Computed values

Crystal  Space group  Theory  Volume [Å³ per atom]
Hf4PtGa  I422, no. 97  PET-OMAD-S (machine-learned potential)  19.2